[HSE] tetragonal SrAg₂SnSi in I4mm, on the lattice of SrMg2SnSi: calculated band gap = 0.00 eV
[rVV10] WNbS2Se2 in P-6m2: elastic constant C33 = 58.44 GPa, elastic constant C44 = 10.21 GPa, Poisson's ratio (Hill average) = 0.274